Simulation summary

DFT (r2SCAN) run on cobalt-iron-boron amorphous alloy (70 at.% Co, 6 at.% Fe and 24 at.% B) (remark: a learned potential made the glass) finished: harmonic specific heat at 500 K = 0.496 J/g·K, harmonic specific heat at 600 K = 0.505 J/g·K
DFT (r2SCAN) run on copper-nickel-phosphorus amorphous alloy (63 at.% Cu, 15 at.% Ni and 22 at.% P) (remark: a learned potential made the glass) finished: material density = 7.606 g/cc, ⟨CN⟩ = 11.207, bond length (mean) = 2.516 angstrom, energy of formation ΔEf = -0.081 eV per atom
r2SCAN+rVV10 run on a-Al-Ti-Zr-La-O (cation ratio Al:Ti:Zr:La = 29:27:25:19) (remark: a learned potential made the glass; this method failed its lab check; its conductivities tend to be low) finished: Allen–Feldman thermal conductivity κAF at T = 100 K = 0.433 W/m·K, Allen–Feldman thermal conductivity κAF at T = 150 K = 0.626 W/m·K, Allen–Feldman thermal conductivity κAF at T = 200 K = 0.770 W/m·K, Allen–Feldman thermal conductivity κAF at T = 250 K = 0.875 W/m·K, Allen–Feldman thermal conductivity κAF at T = 400 K = 1.05 W/m·K, Allen–Feldman thermal conductivity κAF at T = 500 K = 1.10 W/m·K
r2SCAN+rVV10 run on a-Ga-La-Te-O (cation ratio Ga:La:Te = 23:22:55) (remark: a learned potential made the glass) finished: high-frequency relative permittivity (ε∞) = 4.07, ε(0) = 18.0
DFT (r2SCAN) run on amorphous germanium-tellurium (34 at.% Ge and 66 at.% Te) (remark: a learned potential made the glass) finished: εs = 27.817
r2SCAN with HSE06's shift run on amorphous Sn73Ga27 oxide (remark: a learned potential made the glass) finished: index of refraction at 633 nm = 2.045
hybrid DFT (HSE06) run on a-SiN1.333, substitutional vanadium impurity at the Si site, mean over sites (remark: this method failed its lab check in oxides; a learned potential made the glass) finished: (+1/0) defect level above the top of the valence band = 0.79 eV, donor ionization energy (+1/0) = 3.42 eV, acceptor ionization energy (0/-1) = 2.09 eV, (0/-1) defect level below the bottom of the conduction band = 2.12 eV
r2SCAN+rVV10 run on amorphous Ta55Ge40Zn5 oxide (remark: a learned potential made the glass) finished: material density = 6.077 g/cc, tensile modulus = 67.616 GPa, average cation coordination number = 4.924, bond length (mean) = 1.885 angstrom, energy of formation ΔEf = -2.484 eV per atom
r2SCAN+rVV10 run on amorphous Sn38Zn34Ga28 oxide (remark: a learned potential made the glass; this method failed its lab check; its conductivities tend to be low) finished: κAF at room temperature = 0.830 W/m·K, thermal diffusivity α at room temperature = 0.318 mm²/s
DFT (r2SCAN) run on iron-cobalt-boron amorphous alloy (49 at.% Fe, 27 at.% Co and 24 at.% B) (remark: a learned potential made the glass; this method failed its lab check) finished: phonon contribution to the thermal conductivity at room temperature = 0.91 W/m·K
r2SCAN+rVV10 run on amorphous silicon-tellurium (46 at.% Si and 54 at.% Te) (remark: a learned potential made the glass) finished: harmonic specific heat at 100 K = 0.180 J/g·K, harmonic specific heat at 150 K = 0.222 J/g·K, harmonic specific heat at 200 K = 0.248 J/g·K, harmonic specific heat at 250 K = 0.264 J/g·K, harmonic specific heat at room temperature = 0.275 J/g·K, harmonic specific heat at 400 K = 0.287 J/g·K
r2SCAN+rVV10 run on a-ITZO (In:Zn:Sn = 61:28:11) (remark: a learned potential made the glass; this method failed its lab check; its conductivities tend to be low) finished: Allen–Feldman thermal conductivity κAF at T = 100 K = 0.455 W/m·K, Allen–Feldman thermal conductivity κAF at T = 150 K = 0.594 W/m·K, Allen–Feldman thermal conductivity κAF at T = 200 K = 0.689 W/m·K, Allen–Feldman thermal conductivity κAF at T = 250 K = 0.753 W/m·K, Allen–Feldman thermal conductivity κAF at T = 400 K = 0.849 W/m·K, Allen–Feldman thermal conductivity κAF at T = 500 K = 0.876 W/m·K
r2SCAN+rVV10 run on a-Hf-Ba-Al-O (cation ratio Hf:Ba:Al = 52:32:16) (remark: a learned potential made the glass; this method failed its lab check; its conductivities tend to be low) finished: Allen–Feldman thermal conductivity κAF at T = 600 K = 0.659 W/m·K
r2SCAN+rVV10 run on amorphous germanium-antimony-selenium (9 at.% Ge, 30 at.% Sb and 61 at.% Se) (remark: a learned potential made the glass; this method failed its lab check; its conductivities tend to be low) finished: κAF at room temperature = 0.165 W/m·K, thermal diffusivity α at room temperature = 0.126 mm²/s
r2SCAN+rVV10 run on a-Al30.2Zr10.3Si2.6O28.4N28.4 (remark: a learned potential made the glass; this method failed its lab check; its conductivities tend to be low) finished: Allen–Feldman thermal conductivity κAF at T = 100 K = 0.464 W/m·K, Allen–Feldman thermal conductivity κAF at T = 150 K = 0.722 W/m·K, Allen–Feldman thermal conductivity κAF at T = 200 K = 0.921 W/m·K, Allen–Feldman thermal conductivity κAF at T = 250 K = 1.07 W/m·K, Allen–Feldman thermal conductivity κAF at T = 400 K = 1.32 W/m·K, Allen–Feldman thermal conductivity κAF at T = 500 K = 1.40 W/m·K
r2SCAN+rVV10 run on amorphous Al60Si40 oxynitride with 27% N (remark: a learned potential made the glass; this method failed its lab check; its conductivities tend to be low) finished: Allen–Feldman thermal conductivity κAF at T = 600 K = 1.58 W/m·K
r2SCAN+rVV10 run on a-Si-Al-Ti-O (cation ratio Si:Al:Ti = 69:16:15) (remark: a learned potential made the glass; this method failed its lab check; its conductivities tend to be low) finished: Allen–Feldman thermal conductivity κAF at T = 100 K = 0.429 W/m·K, Allen–Feldman thermal conductivity κAF at T = 150 K = 0.593 W/m·K, Allen–Feldman thermal conductivity κAF at T = 200 K = 0.708 W/m·K, Allen–Feldman thermal conductivity κAF at T = 250 K = 0.791 W/m·K, Allen–Feldman thermal conductivity κAF at T = 400 K = 0.942 W/m·K, Allen–Feldman thermal conductivity κAF at T = 500 K = 0.998 W/m·K
r2SCAN+rVV10 run on amorphous Zr-doped Al2O3 (8 cation % Zr) (remark: a learned potential made the glass) finished: harmonic specific heat at 500 K = 0.933 J/g·K, harmonic specific heat at 600 K = 0.982 J/g·K
DFT (r2SCAN) run on a-Al2O3, substitutional In impurity at the Al site, mean over sites (remark: the same calculation in HSE06 failed its lab check; a learned potential made the glass) finished: (+1/0) defect level above the top of the valence band = -0.10 eV, acceptor ionization energy (0/-1) = 4.24 eV, (-1/-2) defect level above the top of the valence band = 3.18 eV, (0/-2) defect level above the top of the valence band = 3.71 eV
r2SCAN+rVV10 run on a-In-Zn-Al-O (cation ratio In:Zn:Al = 72:17:11) (remark: a learned potential made the glass) finished: high-frequency relative permittivity (ε∞) = 4.27, ε(0) = 16.1
r2SCAN+rVV10 run on a-Zn-Ga-W-O (cation ratio Zn:Ga:W = 61:26:13) (remark: a learned potential made the glass) finished: harmonic specific heat at 100 K = 0.210 J/g·K, harmonic specific heat at 150 K = 0.294 J/g·K, harmonic specific heat at 200 K = 0.358 J/g·K, harmonic specific heat at 250 K = 0.406 J/g·K, harmonic specific heat at room temperature = 0.441 J/g·K, harmonic specific heat at 400 K = 0.486 J/g·K
hybrid DFT (HSE06) run on a-WO3, substitutional S impurity at the O site, mean over sites (remark: this method missed its lab check; a learned potential made the glass; only 3 of 6 sites gave a value) finished: vertical trap level above the valence band edge for q = -1 → 0 = 2.54 eV, vertical charge transition level below the CBM, charge -1 to 0 = 1.17 eV
r2SCAN with HSE06's shift run on amorphous germanium-arsenic-sulfur (18 at.% Ge, 32 at.% As and 50 at.% S) (remark: a learned potential made the glass; this method failed a lab check: Tauc gap, between like materials) finished: calculated Tauc gap = 1.755 eV
r2SCAN+rVV10 run on a-Si28.5Ba11.4Al3.9O19.6N36.5 (remark: a learned potential made the glass) finished: material density = 3.797 g/cc, tensile modulus = 105.924 GPa, average cation coordination number = 4.840, bond length (mean) = 2.175 angstrom, energy of formation ΔEf = -1.853 eV per atom